Computed values

DFT (PBEsol) run on A15 SnV3, point defect Cr_Sn, 1 in 8 finished: substitutional energy = 0.3 eV
SOGGA11 run on tetragonal Ca-Rh-Al compound CaRhAl5 in P4/mmm, point defect Ga_Al (12-fold site), 1 in 20 finished: substitutional energy = -0.2 eV
MS-PBEl run on rhombohedral Al2Zr2Si2C5 in R-3m, point defect B_C (4-fold site), 1 in 15 finished: substitutional energy = 1.7 eV
DFT (PBEsol) run on orthorhombic beryllium zinc telluride BeZn7Te8 in Amm2, point defect Hg_Zn (site 1 of 4), 1 in 14 finished: substitutional energy = 0.6 eV
PET-OMat-S (machine-learned potential) run on Sc2Ir3Ga in P-3m1, Zn substituting for Ga, 1 in 6 finished: substitutional energy = 0.5 eV
WC run on cubic Ni-Cu-Al compound NiCuAl2 in Fm-3m, point defect Fe_Al, 1 in 16 (remark: doubtful: it includes the strain energy of another functional's geometry) finished: substitutional energy = 0.9 eV
WC run on monoclinic tin mercury selenide Sn2HgSe3 in C2/c, point defect As_Se (4-fold site), 1 in 12 (remark: doubtful: it includes the strain energy of another functional's geometry) finished: substitutional energy = 1.0 eV
r2SCAN meta-GGA run on tetragonal barium copper oxide BaCu2O2 in I41/amd, point defect Pb_Cu, 1 in 12 finished: substitutional energy = 1.1 eV
DFT (PBEsol) run on tetragonal zirconium manganese germanide ZrMnGe2 in P4/nmm, vanadium dopant on a Mn site, 1 in 8 (remark: doubtful) finished: substitutional energy = -0.1 eV
DFT (PBEsol) run on tetragonal Ti-Bi compound Ti2Bi in I4/mmm, point defect Sn_Bi, 1 in 10 finished: substitutional energy = -0.4 eV
PET-OMat-S (machine-learned potential) run on triclinic ordered W0.75Mo0.25S0.75Te1.25 in P1, point defect P_S (site 3 of 3), 1 in 6 (remark: doubtful: it includes the strain energy of another functional's geometry) finished: substitutional energy = 1.2 eV
DFT-LDA run on GeCu2O4 in C2/c, Cr substituting for Ge, 1 in 4 (remark: doubtful: it includes the strain energy of another functional's geometry) finished: substitutional energy = -2.0 eV